[EAM (force field)] TiCo2Ta (P4/mmm, #123), +1.2% shear strain between [001] and [110]: elastic strain energy = 0.513 meV atom⁻¹, shear stress σs = 0.990 GPa
[PET-OMAD-S (machine-learned potential)] Ti3Nb3Al2C4 (P-3m1, #164), +1% biaxial strain in the (0001) plane: elastic strain energy = 2.654 meV atom⁻¹, mean biaxial stress (tension positive) = 3.252 GPa
[SevenNet-l3i5+D3(BJ) (machine-learned potential)] HfS3 (P21/m), +1.5% biaxial strain in the (001) plane: elastic strain energy = 2.760 meV atom⁻¹, mean biaxial stress (tension positive) = 1.442 GPa
[LDA] Mg3ZnO4 (P4/mmm), -4.5% uniaxial strain along [001], other dimensions held: elastic strain energy = 23.02 meV atom⁻¹, σ (uniaxial, tension positive) = -19.22 GPa
[LDA] BiSbSe3 (R3m), -1% uniaxial strain along [11-20]: elastic strain energy = 0.622 meV atom⁻¹, σ (uniaxial, tension positive) = -0.742 GPa
[PBE+D3] beta-Si3N4 (P63/m), -1.5% biaxial strain in the (0001) plane: elastic strain energy = 8.171 meV atom⁻¹, mean biaxial stress (tension positive) = -8.396 GPa
[GGA-PBEsol] ScInGa2Al2N6 (Cm, #8), -0.5% biaxial strain in the (100) plane: elastic strain energy = 0.596 meV atom⁻¹, mean biaxial stress (tension positive) = -1.453 GPa
[GFN1-xTB (tight binding)] WZ AlAs, +3.6% biaxial strain in the (10-10) plane: elastic strain energy = 19.95 meV atom⁻¹, mean biaxial stress (tension positive) = 3.947 GPa
[rigid-ion Morse (force field)] cubic BaZrO3, +1.6% biaxial strain in the (110) plane: elastic strain energy = 7.735 meV atom⁻¹, mean biaxial stress (tension positive) = 5.098 GPa
[MACE-MPA-0 (machine-learned potential)] InAl2N3 (Cm, #8), +2.4% biaxial strain in the (010) plane: elastic strain energy = 14.49 meV atom⁻¹, mean biaxial stress (tension positive) = 7.855 GPa
[PET-OMat-S (machine-learned potential)] Ru5Ni3 (Pmm2), -2.4% biaxial strain in the (001) plane: elastic strain energy = 23.36 meV atom⁻¹, mean biaxial stress (tension positive) = -12.64 GPa
[GGA-PBE] W2PtNi (Pmmm, #47), +1.5% biaxial strain in the (001) plane (remark: doubtful): elastic strain energy = 11.53 meV atom⁻¹
[GGA-PBEsol] Ba2SrTi3O9 (Cmm2, #35), -3.6% biaxial strain in the (010) plane (remark: doubtful): elastic strain energy = 34.14 meV atom⁻¹
[SevenNet-l3i5 (machine-learned potential)] WMo2 (Fmmm), +1.5% biaxial strain in the (001) plane, other dimensions held: elastic strain energy = 13.39 meV atom⁻¹, mean biaxial stress (tension positive) = 8.578 GPa
[MACE-MPA-0 (machine-learned potential)] ZrTi3N4 (Pm-3m, #221), +1% uniaxial strain along [001]: elastic strain energy = 1.374 meV atom⁻¹, σ (uniaxial, tension positive) = 4.142 GPa
[GGA-PBEsol] Ga4Se3S, sheet, +1% biaxial strain in its plane: elastic strain energy = 1.479 meV atom⁻¹, average in-plane stress σ2D (+ tensile, − compressive) = 0.933 N/m
[SevenNet-l3i5 (machine-learned potential)] Ti6VSiC4 (P-6m2), +3% biaxial strain in the (10-10) plane, other dimensions held: elastic strain energy = 25.71 meV atom⁻¹, mean biaxial stress (tension positive) = 10.48 GPa
[SevenNet-0 (machine-learned potential)] WReS4, ultrathin sheet, -1% uniaxial strain in its plane, at right angles to a shortest lattice vector: elastic strain energy = 0.590 meV atom⁻¹, σ2D (uniaxial, tensile positive) = -0.669 N/m
[PET-OMat-S (machine-learned potential)] antifluorite Na2Se, +2% biaxial strain in the (110) plane: elastic strain energy = 3.199 meV atom⁻¹, mean biaxial stress (tension positive) = 0.915 GPa
[GGA-PBE] Bi2Sb4Se3Te6, ultrathin sheet, +1% biaxial strain in its plane: elastic strain energy = 1.261 meV atom⁻¹, average in-plane stress σ2D (+ tensile, − compressive) = 0.744 N/m
[GGA-PBE] LaPd3Se4 (Pm-3n), +1.5% biaxial strain in the (110) plane: elastic strain energy = 3.236 meV atom⁻¹, mean biaxial stress (tension positive) = 1.531 GPa
[GGA-PBE] CoB (Pnma, #62), -2.4% uniaxial strain along [010]: elastic strain energy = 5.040 meV atom⁻¹, σ (uniaxial, tension positive) = -8.064 GPa
[GGA-PBEsol] In3NP2 (Pm, #6), -0.8% biaxial strain in the (001) plane: elastic strain energy = 1.477 meV atom⁻¹, mean biaxial stress (tension positive) = -1.287 GPa
[Stillinger-Weber (force field)] 10H-ZnS (P63mc, #186), +4.5% uniaxial strain along [0001]: elastic strain energy = 8.030 meV atom⁻¹, σ (uniaxial, tension positive) = 3.147 GPa